We ran PBEsol on KMnAs in P4/nmm, tetragonal and found that its average volume per atom is 23.3 Å^3/atom.
We ran SevenNet-l3i5 (machine-learned potential) on Sr2RuPbO6 in P4/mmm and found that its lowest q = 0 optical phonon frequency ν$_{opt}$ (minus sign if imaginary) is -175.2 cm⁻¹.
When CaCu5-type LaCu$_{5}$ in P6/mmm, hexagonal is calculated with rev-vdW-DF2, the density of states within about 0.2 eV of the Fermi energy is 0.665 states/eV per atom.
When GaScSi2O7 in C2 is calculated with r2SCAN, the hole eff. mass (directional harmonic avg.) is 2.159 m_0.
We ran PET-OMat-S+D3(BJ) (machine-learned potential) on jadeite (NaAlSi2O6) in C2/c (-0.75% biaxial strain in the (001) plane) and found that its energy relative to the unstrained structure is 0.924 meV per atom and its average of the two in-plane principal stresses (tension taken as positive) is -2.037 GPa.
When Sc$_{3}$Ga$_{2}$N$_{5}$ in R$\bar{3}$m, rhombohedral is calculated with PBEsol, the hole eff. mass (directional harmonic avg.) is 0.619 m_0.
We ran PBE on HfTiSe$_{4}$ in I4$_{1}$/amd, tetragonal and found that its theoretical direct gap E$_{g}$,dir is 0.801 eV.
When PtPd in P4/mmm (on the lattice of FePd) is calculated with PBEsol, the theoretical band gap E$_{g}$ is 0.00 eV.
When InSnTe$_{2}$ in P4/mmm, tetragonal (-1% biaxial strain in the (001) plane) is calculated with LDA, the average volume per atom is 29.3 Å^3/atom.
When RuMn in Pm$\bar{3}$m, cubic is calculated with PBE, the net magnetization is 1.54 μB per atom.
We ran WC on NiAu$_{2}$InSn in P3m1, trigonal and found that its theoretical band gap E$_{g}$ is 0.00 eV.
When PdAu3Sn in P3m1 (-2.25% biaxial strain in the (0001) plane) is calculated with RPBE+SOC, the density of states within about 0.2 eV of the Fermi energy is 0.435 states/eV per atom.